Computed values

monoclinic Mg4NbSbAs6 [Cm]
functional: DFT-HSE06
median energy of optical transitions: 3.559 eV

rhombohedral CaAuBi [R-3m], V_Bi⁰ center, 24-atom cell, from the pure elements
functional: PET-OMAD-S (machine-learned potential)
defect formation enthalpy ΔH_f: 1.68 eV

tetragonal BSi2P [I-42d]
functional: r2SCAN+D3(BJ)
volume: 15.1 Å³ per atom

tetragonal IrAlO4 [I41md], N_i⁰ center, 48-atom cell
functional: DFT-r2SCAN
largest atomic shift in the host crystal: 0.504 Å

orthorhombic Ag2SnSe2Te [Cmc21]
functional: DFT-r2SCAN
computed lowest direct band-gap energy E_dir: 0.266 eV

NbNi2 [P63/mmc], (10-10) surface, 12.3 Å film
functional: BEEF-vdW
density of states within about 0.2 eV of the Fermi energy: 1.356 states/eV per atom

rhombohedral ordered Cd0.4Zn0.6S0.4Te0.6 [R3m]
functional: DFT-HSE06
E_form: -0.65 eV per atom

TaMoSe4 [Pm], sheet, 3 layers
functional: r2SCAN+D3(BJ)
vacuum work function: 5.65 eV

cubic IrRh3 [Pm-3m]
functional: DFT-HSE06
density of states within about 0.2 eV of the Fermi energy: 0.920 states/eV per atom
average band velocity magnitude at E_F: 6.586 10⁵ m/s

monoclinic Si7C [Pm]
functional: AM05
density of states within about 0.4 eV of the Fermi energy: 0.107 states/eV per atom

orthorhombic Mg3Au2In [Pmc21], Sn_In center, 1 in 4
functional: DFT-PBEsol
density of states within about 0.4 eV of the Fermi energy: 0.287 states/eV per atom

Ti5MnIr6 [P2/m], Ta substituting for Ti (next to 8 Ir and 4 Ti), 1 in 10
functional: DFT-r2SCAN
remark: not the ground state
cell parameter a: 4.529 Å
unit-cell parameter b: 5.874 Å
c-axis lattice parameter: 6.797 Å
mean dopant–neighbour distance over the 12 closest atoms: 2.799 Å
atomic volume change ΔΩ/Ω_0: 0.701 %

monoclinic In2Al2BAs4P [Cm]
functional: PET-OMat-S+D3(BJ) (machine-learned potential)
bulk modulus B: 72 GPa

tetragonal BaSr8Ca4(100) slab [I4/m], 22.1 Å film
functional: r2SCAN+SOC
vacuum work function: 2.58 eV

hexagonal Y8Ni [P-62m], Er_Y center (14-fold site), 6.25% Er
functional: DFT-r2SCAN
density of states within about 0.4 eV of the Fermi energy: 1.200 states/eV per atom
DOS spin polarization near E_F: -12.79 %
maximum spin magnetic moment on a single atom: 3.002 μB

tetragonal AgZn2Ga [P4/mmm]
functional: DFT-HSE06
remark: doubtful: it includes the strain energy of another functional's geometry
E_form: 0.00 eV per atom

monoclinic IrSnS4 [C2/m], free-standing 2D crystal, 2 layers
functional: r2SCAN+D3(BJ)
cleaving energy: 0.40 J/m^2

hexagonal ordered InSe0.5S0.5 [P63mc], free-standing 2D crystal, 4 layers
functional: DFT (LDA)
CBM effective mass: 0.15 m0

cubic MgHf3N4 [Pm-3m], V_N⁰ center (next to 6 Hf), 32-atom cell
functional: DFT-HSE06
density of states within about 0.4 eV of the Fermi energy: 0.163 states/eV per atom

monoclinic Ba3Si2As4(001) slab [C2/c], 6.5 Å film
functional: HISS+SOC
remark: doubtful: it includes the strain energy of another functional's geometry
surface energy γ: 0.38 J/m^2

monoclinic ordered Ta0.5Nb1.5Se1.5S1.5 [Pm]
functional: DFT-PBEsol
bulk modulus B: 93 GPa

cubic PdAl2(110) slab [Fm-3m], 18.7 Å film
functional: DFT-r2SCAN
surface energy γ: 1.38 J/m^2

trigonal IrAl2 [P31m], Sn_Al center (13-fold site), 1 in 36
functional: DFT-r2SCAN
density of states within about 0.4 eV of the Fermi energy: 0.220 states/eV per atom

triclinic AuN2Te [P-1]
functional: r2SCAN+D3(BJ)
CBM effective mass: 0.74 m0

monoclinic PtPdIn [C2/m]
functional: PET-OMat-S (machine-learned potential)
minimum optical phonon frequency ω_min at the Γ point (imaginary modes negative): 62.03 cm^-1

tetragonal Mg5Rh4Pd [P4/mmm]
functional: DFT-HSE06
remark: doubtful: it includes the strain energy of another functional's geometry
E_form: -0.70 eV per atom

hexagonal Ca3NiAl3Si2(10-10) slab [P-62m], 5.9 Å film
functional: DFT-PBEsol
density of states within about 0.2 eV of the Fermi energy: 1.101 states/eV per atom

rhombohedral Co2PdNi5(11-20) slab [R3m], 3.8 Å film
functional: EAM (force field)
surface energy γ: 2.02 J/m^2

monoclinic RbMgMnCl6(100) slab [C2], 9.8 Å film
functional: DFT-r2SCAN
magnetic moment per atom: 0.44 μB per atom

triclinic SbPbF7 [P-1], In_Pb center, 1 in 4
functional: r2SCAN+rVV10
cell parameter a: 4.654 Å
unit-cell parameter b: 7.316 Å
c-axis lattice parameter: 7.555 Å
mean nearest-neighbor distance d_NN of the dopant site: 2.111 Å
atomic volume change ΔΩ/Ω_0: -0.733 %

monoclinic Mn2SbVO6(010) slab [P21/c], 5.4 Å film
functional: DFT-HSE06
remark: not the ground state
conduction band minimum below the vacuum level: 3.69 eV

Ti6Ga2N [P4/mmm], Hg substituting for Ga, 1 in 8
functional: SOGGA
remark: doubtful: it includes the strain energy of another functional's geometry
energy of substitution: 0.49 eV